When a Si dangling bond back-bonded to three Si atoms near the SiO2/Si(001) interface (model 3) (distance from interface 2 into the Si: 0.9 Å) is calculated with TASK (remark: one site in one model; the same calculation in HSE06 failed its lab check), the effective Hubbard correlation energy U of the defect at charge 0 is 1.19 eV.
When gaseous AsCl2(NEt2) (name: dichloro(diethylamino)arsine) is calculated with binary-encounter-Bethe (BEB) theory on Hartree-Fock orbitals with an ωB97M-V threshold (remark: not checked against measurements), the total electron ionization (EI) cross-section maximum is 21.9 Å² and the energy of the electron-impact ionisation cross-section maximum is 73 eV.
We ran HSE06 hybrid DFT on Os on Si's site in β-Si3N4 (P63/m) (net spin 1 μB at charge -3 and 2 μB at charge -4) (remark: one charge is never the lowest (negative U); the spin is unsure; an unsure charge correction) and found that its trap level Et − Ev (3-/4-) is 4.80 eV and its trap depth Ec − Et (3-/4-) is 0.97 eV.
When B atoms dispersed at random in the lattice interstices of cubic W (tungsten) (No. 229) (c = 12.0/100 per lattice site) is calculated with DFT (PBEsol), the Fermi-level DOS per atom is 0.51 states/(eV atom).
We ran ωB97M-V/SMD//B3LYP-D4 with no outer waters on the aqueous equilibrium [HfF4(H2O)2] + F⁻ ⇌ [HfF5(H2O)2]⁻ (remark: this method missed its lab check; the method's mean absolute error on like measurements is 8.1 log units) and found that its common logarithm of the equilibrium binding constant at 25 °C is 15.3 and its ΔG° of reaction at 25 °C is -87.5 kJ mol⁻¹.
When As on N's site next to As on N's site in wurtzite GaN (P63mc) (charge +2) is calculated with r2SCAN meta-GGA (remark: such values missed their lab check, which had only other elements), the Ga 2p initial-state CLS (binding-energy scale, perfect-crystal reference) of one atom at a distance of 2.0 Å from the defect centre is 1.87 eV, the average change in gallium 2p binding energy from its perfect-crystal value for 4 atoms 2.8 Å from the defect center (initial-state approximation) is 0.95 eV and the average change in gallium 2p binding energy from its perfect-crystal value for 2 atoms 3.6 Å from the defect center (initial-state approximation) is 1.33 eV.
We ran HSE06 hybrid DFT on V_O near the a-HfO2/a-In3GaZn2O8 interface (6.3 Å into the amorphous In3GaZn2O8 from interface 2, total charge 0, reaction: the O vacancy + H2 → 2 H on its cations) (remark: one path at one site in one model; may include a change elsewhere in the stack; not checked against measurements) and found that its forward barrier height is 0.72 eV, its ETS − EFS is 1.08 eV and its ΔE = E_final − E_initial is -0.36 eV.
We ran r2SCAN + harmonic transition-state theory on an O vacancy close to the o-Hf0.5Zr0.5O2(100)/a-Al2O3 heterointerface (0.0 Å into the amorphous Al2O3 from interface 1, total charge 0, reaction: among the atoms of the O vacancy + H2, a step that breaks Al-H and Al-H and forms Zr-H and Hf-H) (remark: one path at one site in one model; a more direct path may be much lower; a higher saddle may be missing; more than one step, with one saddle converged; the products have a lower arrangement; only H's modes are counted, with one too many at the saddle; no tunnelling; not checked against measurements) and found that its deuterium kinetic isotope effect (kH/kD) for the backward reaction at 125 °C is 1.2 and its deuterium kinetic isotope effect (kH/kD) for the backward reaction at 400 °C is 1.1.
When the reaction Hf(OiPr)4 → C12H27HfO4* + H* (by C-H scission; Hf(OiPr)4 = tetraisopropoxohafnium) at a full inhibitor layer of butanethiol (bound by BuSH → C4H9S* + ½ H2; 6.1 per nm²), less one molecule per cell, on pristine Cu(111) (1.48 nm² supercell) is calculated with r2SCAN+rVV10 (remark: not checked against measurements; an unconfirmed saddle), the transition-state energy referenced to the reactants at infinite separation is 1.17 eV, the reaction barrier from the adsorbed state is 2.08 eV and the shift of the transition-state energy by the inhibitor, inhibited less uninhibited surface, each at its best site is 2.19 eV.
We ran r2SCAN with HSE06 band edges on Ag on the Ta site in B-tantala (remark: less sure for a partly filled d or f shell; the host's gap is unsure) and found that its trap level Et − Ev (3+/0) is 1.26 eV, its trap depth Ec − Et (3+/0) is 3.48 eV, its acceptor ionization energy (0/-) is 1.28 eV, its trap depth Ec − Et (0/-) is 3.46 eV, its trap level Et − Ev (-/2-) is 1.56 eV and its trap depth Ec − Et (-/2-) is 3.18 eV.
We ran rev-vdW-DF2 on a bilayer of WSSe (Se-W-S from the bottom) on WSe2 in AbA CaC stacking (sites lettered from the bottom, anions in capitals, strained to a common lattice) (remark: not checked against measurements) and found that its electrostatic potential step Δφ across the slab (vacuum above minus below) is -666.2 mV, its rigid-layer shear (C) mode frequency is 15.1 1/cm and its wavenumber of the rigid-layer breathing mode is 26.1 1/cm.
We ran r2SCAN ΔSCF on r2SCAN+rVV10 geometries on a C atom (in C4H9AlO; bonded to 3 H and Al) of the adsorbed product of the step O-AlMe(OiPr)* + H → O-AlMe(OCMe2)* + H2 (earlier: AlMe2(OiPr) monomer binds at O-H and loses Me as CH4) on α-cristobalite SiO2(101) with 4.9 single silanols per nm² (coverage 0.61 per nm²) (remark: not checked against measurements; the product may have lower forms) and found that its ΔEB(C 1s) relative to gaseous Me2AlOiPr (reference C bound to 3 H and Al) is -0.54 eV, its initial-state part of the C 1s shift (relative to C bonded to 3 H and Al in gaseous AlMe2(OiPr)) is 0.00 eV and its final-state (screening) part of the C 1s shift (relative to C bonded to 3 H and Al in gaseous AlMe2(OiPr)) is -0.54 eV.
When the transition state of the gas-phase ligand exchange Mo(N(CH3)2)4 + SiH2Cl2 → Mo(N(CH3)2)3Cl + SiH2ClN(CH3)2 (singlet path) is calculated with ωB97X-D3(BJ), the Mo···N separation in the bond undergoing cleavage is 1.99 angstrom, the Mayer bond order (MBO) of the Mo–N bond being broken is 0.80, the Si···Cl separation in the bond undergoing cleavage is 2.06 angstrom, the Mayer bond order (MBO) of the Si–Cl bond being broken is 1.06, the Mo···Cl separation in the nascent bond is 3.06 angstrom and the Mayer bond index for the forming Mo-Cl bond is 0.19.
We ran r2SCAN+rVV10//rev-vdW-DF2 on the reaction IrO(hfac)* → Ir(hfac)* + O* on Ir(211) (hfac: hexafluoroacetylacetonate) (remark: the same calculation in rev-vdW-DF2 missed its lab check) and found that its energy barrier for the surface reaction from the adsorbed initial state is 0.64 eV.
We ran optB88-vdW//rev-vdW-DF2 on the reaction Ti(CH3CH(CH3)O)* → Ti(CH3C(CH3)O)* + H* on Si-terminated C54-TiSi2(111) (remark: the same calculation in rev-vdW-DF2 missed its lab check; the barrier may be too low, as DFT didn't follow the whole path; the saddle is mainly another motion than the bond's breaking) and found that its energy barrier for the surface reaction from the adsorbed initial state is 1.18 eV.
When a 3-atom Mo cluster on chlorinated monoclinic HfO2(-111), with 2.3 terminal Cl and 6.9 bridging Cl per nm² (lowest form found, including any reaction with the surface) is calculated with rev-vdW-DF2 (remark: the same calculation in r2SCAN+rVV10 missed its lab check; it reacts with the surface, and a lower structure may well be missing), the energy released per atom when isolated adatoms aggregate into the cluster (positive if exothermic) is 1.39 eV, the energy per atom relative to the bulk metal is 2.93 eV and the average energy per atom needed to remove all atoms of the cluster from the surface to vacuum as free atoms is 3.82 eV.
When a surface Al atom (bonded to 5 O; 1.5 Å below the adsorbate-free surface's top heavy atom) beside reacted SiI4 (split into I3Si (on Al and O) and I (on Al)) on bare α-Al2O3 (0001) substrate (adsorption density 0.73 nm⁻²) is calculated with r2SCAN ΔSCF on r2SCAN+rVV10 geometries (remark: its lab check passed, but had no case like this; other products may be lower), the binding energy offset of the aluminum 2p3/2 photoemission peak from the substrate's own peak is 0.37 eV, the ΔBE_initial(Al 2p3/2) vs. substrate peak is 0.23 eV and the final-state relaxation term in BE(Al 2p3/2) − BE(substrate Al 2p3/2) is 0.14 eV.
When a Si atom (bonded to 4 N at 1.71 to 1.77 Å; 5.1 Å into the amorphous Si3N4 from the interface at the N face (000-1) of Al0.25Ga0.75N) in a stack of Si3N4 on the polar faces of Al0.25Ga0.75N is calculated with r2SCAN ΔSCF on HSE06 geometries (remark: atoms' shifts narrowly missed their lab check; one small model of the interface; the frozen core made Si's shifts 12% too large in test molecules), the Si 2p binding energy shift relative to the average inside the amorphous Si3N4 is 0.02 eV.
We ran r2SCAN+rVV10 on the etch step (*Ge)(*GeH)2GeCl + HCl(g) → (*Ge)(*GeH)GeCl2 + *GeH2 (HCl breaking the Ge-Ge chain bond) on Ge(110), with one H on each top Ge atom (1.36 nm² cell) and found that its ZPE correction to the reaction energy (separated reactants → product) is 0.05 eV.
When the S + Tl system (two neutral atoms in free space) (lowest state identified, atoms colliding head-on, vs. initial relative kinetic energy) is calculated with scalar-relativistic Hartree-Fock (remark: not checked against measurements), the distance of closest approach r0 at E = 300 eV is 0.851 angstrom, the distance of closest approach r0 at E = 1000 eV is 0.611 angstrom and the distance of closest approach r0 at E = 3000 eV is 0.4261 angstrom.
When an O atom (bonded to 2 In and 2 Zn; 3.19 Å from the defect) at an O vacancy holding two H (charge 0; as two H on metals; the missing O was bonded to 3 In; nearest metals In at 2.0 Å, In at 2.3 Å, In at 2.8 Å, Zn at 3.5 Å and Zn at 3.6 Å) in non-crystalline In-Zn oxide of metal composition In:Zn = 1:5 is calculated with r2SCAN meta-GGA (remark: not checked against measurements; a learned potential made the glass; with the core hole its sign may differ), the initial-state O 1s core-level shift (CLS) from the mean O binding energy in the defect-free film is 0.15 eV and the ΔEB(O 1s, initial state) with respect to the same site in the defect-free cell is 0.07 eV.
When an isolated pair of neutral Ti and V atoms (lowest electronic state found, relative to the separate atoms) is calculated with scalar-relativistic MP2 (remark: not checked against measurements; far from CCSD(T), as second order isn't enough), the interatomic potential at 1.1 Å is 29.71 eV, the interatomic potential at 1.2 Å is 14.02 eV, the interatomic potential at 1.3 Å is 5.644 eV and the interatomic potential at 1.4 Å is -1.449 eV.
When the reaction CHOH* → CH* + OH* on Si-terminated MnP-type RhSi(011) (axes b < a < c) is calculated with harmonic transition-state theory on RPBE//rev-vdW-DF2, the 200 °C forward rate constant, log10(k/s⁻¹) is 6.6, the 300 °C forward rate constant, log10(k/s⁻¹) is 7.6, the 400 °C forward rate constant, log10(k/s⁻¹) is 8.4 and the log10 of the reverse rate constant in s⁻¹ at 300 °C, per site at unit coverages is -0.5.
When N_O in amorphous Ga-Zn oxide (Ga:Zn = 2:1) (in place of an O atom that had two Ga neighbors at 1.82 and 1.84 Å and one Zn neighbor at 1.95 Å) is calculated with r2SCAN meta-GGA (remark: a learned potential made the glass; not checked against measurements, and a related check on crystals missed; the RPA puts such levels lower in energy; one site in one model), the trap depth Ec − Et (+/-) is 1.04 eV.
When gaseous MoH(CO)3 (name: tricarbonylhydridomolybdenum) is calculated with ωB97M-V//ωB97X-D3(BJ) (remark: not checked against measurements), the ionization energy without geometry relaxation is 8.07 eV, the adiabatic ionisation energy is 7.09 eV, the vertical first electron affinity is 2.13 eV and the E(neutral) − E(anion) at the anion's equilibrium geometry is 3.29 eV.
When Rh(cyclo[CCHCHCHCH])(CO)2 adsorbed on Al/Rh-terminated RhAl(110) is calculated with r2SCAN+rVV10//rev-vdW-DF2 (remark: the same calculation in rev-vdW-DF2 missed its lab check), the energy of formation from Rh(s), CH4(g), H2O(g) and H2(g) is 8.88 eV.
We ran r2SCAN with semicore states on an O atom (bonded to 2 In and 1 Ga at 1.84 to 2.11 Å) in non-crystalline In-Ga oxide of metal composition In:Ga = 3:1 (pristine structure from quench run 4) (remark: such values missed their lab check; a learned potential made the glass) and found that its ¹⁷O C_Q is 4.64 MHz.
We ran r2SCAN+rVV10//rev-vdW-DF2 in VASP on theta-copper dialuminide (No. 140) and found that its formation energy per atom is -0.2 eV atom⁻¹. Measurements on it find a formation enthalpy of -9.75 kcal/mol (298 K).
We ran RPBE//rev-vdW-DF2 on splitting of chemisorbed Al(C2H5)F2 into adsorbed Al(C2H5)F and a fluorine adatom on Al-terminated Al3Ta(110) (remark: this method puts whole depositions too far uphill) and found that its surface reaction energy ΔE, each adsorbate in its own cell is 0.65 eV.
We ran LAK on r2SCAN geometries on an O atom (neighbours Ga at 1.82 Å (which has 3 O), Zn at 1.88 Å (3 O), Zn at 1.94 Å (4 O); 3.16 Å from the defect) at an O vacancy holding one H (charge 0; as H on metal; the missing O was bonded to 1 Ga and 3 Zn; nearest metals Ga at 1.8 Å, Zn at 1.9 Å, Zn at 2.4 Å, Zn at 2.7 Å and Ga at 2.9 Å) in amorphous oxide with a metal composition of In:Ga:Zn = 1:3:6 (remark: a learned potential made the glass; it may ionize in a larger cell; this form is never the stable one in HSE06) and found that its spin-up minus spin-down s-electron count in the atomic PAW sphere is 0.009 electrons and its atomic p spin population (PAW sphere) is 0.073 electrons.
We ran r2SCAN+rVV10 on Re adatom on suspended graphene with a 5-7 tilt grain boundary (misorientation angle 21.8°) (landing site, 96 atoms in the sheet supercell) and found that its work function Φ from the vacuum level on the atom's side is 4.12 eV.
We ran rev-vdW-DF2 with HSE06 band edges on As on the B site in hexagonal boron nitride (Δμi = 0 for all elements, relative to the elemental phases) (remark: not converged with the cell's size; not checked against measurements) and found that its formation energy (EF = Eg/2) is 5.12 eV and its thermodynamically stable charge state at EF = E_VBM + Eg/2 is 0.00 e.